Calculated properties

initially bare hexagonal La2O3(0001), after adsorbing 1.7 HCl per nm², 1.20 nm² cell | r²SCAN+rVV10 (remark: from a provisional projection) | ⟨ICOHP⟩ of intact La–O back bonds, before modification, surface La sites taking up 1 added Cl -3.24 eV | average La-O back-bond ICOHP after surface modification (unbroken bonds, surface La with 1 added Cl) -3.06 eV
Si2CN4 (Aea2, No. 41), Ru at an interstitial site | r²SCAN (remark: the spin is unsure; a lower state may be missing) | N_unpaired (q = +3) 1 | N_unpaired (q = +1) 1 | N_unpaired (q = 0) 0.0 | N_unpaired (q = -2) 0.0 | N_unpaired (q = -3) 1 | N_unpaired (q = -4) 0.0
rock salt-type GaN:Li,Zr (12.5% Li, 25% Zr, relative to all cations), stress-free, one quasi-random Ga30Zr12Li6N48 cell | HSE06 on r²SCAN+rVV10 geometries (remark: the same calculation in r2SCAN+rVV10 missed its lab check) | energy relative to the wurtzite phase 318.7 meV per formula unit
a-InGaZnO4 surface, OH coverage 6.9 nm⁻², reaction O-SiHCl2* + H2O → O-SiHCl(OH)* + HCl (co-reactant's ligand exchange; following O-H* + SiHCl3 → O-SiHCl2* + HCl; the grafted Si is bonded to one O of the surface), 1.16 nm² cell | transition-state theory on ωB97M-V//r²SCAN+rVV10 (remark: r2SCAN+rVV10 missed its lab check on barriers; a higher saddle may lie on the way; a lower path may exist; one patch of a glass that a learned potential made) | lg(k/s⁻¹), adsorbed state → TS, at 300 °C 2.6 | lg(k/s⁻¹), adsorbed state → TS, at 400 °C 4.0